Calculated properties

At the r2SCAN level, Pd4MoNb [Pmmm] shows a ρ × λ (worst axis) of 18.7 ×10⁻¹⁶ Ω m².
At the r2SCAN level, IrRuCoTa [Pmmm] shows an ε_2^inter(3 eV) of 32 and an ε_2^inter(5 eV) of 12.